First-principles data

* pyridine adsorbed on fluorinated anatase TiO2(001), with 4.7 terminal F per nm², adsorbed without dissociation, 0.78/nm²: r2SCAN+rVV10 (remark: the real surface's reconstruction is left out) d_min(N_ads-Ti_surf) 2.16 Å